Computed values

TiNb2Ga4 [I4/mmm], Hf dopant on a Ti site (HfTi), substituted fraction x = 1/4
functional: DFT-r2SCAN
average DOS within approximately ±0.4 eV of the Fermi level: 0.360 states/eV per atom

Ti4Pt3NiGe4 [Amm2], Sb substituting for Ge (next to 4 Pt), 1 in 8
functional: DFT-r2SCAN
a: 4.164 Å
unit-cell parameter b: 8.357 Å
lattice constant c: 11.86 Å
mean dopant-site bond length (CN = 4): 2.617 Å
relative variation of the volume per atom: 1.863 %

ScPd2AgGa2 [P-3m1], neutral Pd antisite on the Ga site (PdGa), supercell of 36 atoms
functional: rev-vdW-DF2
average DOS within approximately ±0.4 eV of the Fermi level: 0.449 states/eV per atom

AuSn5Sb4 [I4/mmm]
functional: DFT-PBEsol
compression modulus: 62 GPa